- SrCu3Si2 (C2/m): DFT (r2SCAN) mean Bader charge on strontium atoms 1.34 e, mean Bader charge on copper atoms -0.19 e, mean Bader charge on silicon atoms -0.38 e
- LaYPdSe3 (P21/m): DFT (r2SCAN) mean Bader charge on lanthanum atoms 1.80 e, mean Bader charge on yttrium atoms 1.91 e, mean Bader charge on palladium atoms -0.28 e, mean Bader charge on selenium atoms -1.14 e
- BaScP (P4/nmm): r²SCAN+rVV10 mean Bader charge on barium atoms 0.91 e, mean Bader charge on scandium atoms 1.33 e, mean Bader charge on phosphorus atoms -2.25 e
- Y3Rh9Sn3Ge2 (P-62m): DFT (r2SCAN) mean Bader charge on yttrium atoms 1.75 e, mean Bader charge on rhodium atoms -0.77 e, mean Bader charge on tin atoms 0.49 e, mean Bader charge on germanium atoms 0.11 e
- Y2Cu5Al5 (Pmmm): DFT (r2SCAN) mean Bader charge on yttrium atoms 1.67 e, mean Bader charge on copper atoms -1.40 e, mean Bader charge on aluminum atoms 0.74 e
- Mg3Ag4Al (R-3m): DFT (r2SCAN) mean Bader charge on magnesium atoms 1.57 e, mean Bader charge on silver atoms -1.38 e, mean Bader charge on aluminum atoms 0.82 e
- CsF3 (R-3m): DFT (r2SCAN) mean Bader charge on cesium atoms 0.96 e, mean Bader charge on fluorine atoms -0.32 e
- Y6Te5S (C2/m): r²SCAN+rVV10 mean Bader charge on yttrium atoms 1.61 e, mean Bader charge on tellurium atoms -1.48 e, mean Bader charge on sulfur atoms -2.25 e
- NdB3O6 (C2/c): DFT (r2SCAN) mean Bader charge on neodymium atoms 2.34 e, mean Bader charge on boron atoms 2.44 e, mean Bader charge on oxygen atoms -1.61 e
- Cu4SnS4 (Pnma): DFT (r2SCAN) mean Bader charge on copper atoms 0.52 e, mean Bader charge on tin atoms 1.46 e, mean Bader charge on sulfur atoms -0.88 e
- YbZr4S8 (R-3m): DFT (r2SCAN) mean Bader charge on ytterbium atoms 1.63 e, mean Bader charge on zirconium atoms 2.06 e, mean Bader charge on sulfur atoms -1.23 e
- Ba2InF8 (C2/m): DFT (r2SCAN) mean Bader charge on barium atoms 1.74 e, mean Bader charge on indium atoms 2.20 e, mean Bader charge on fluorine atoms -0.71 e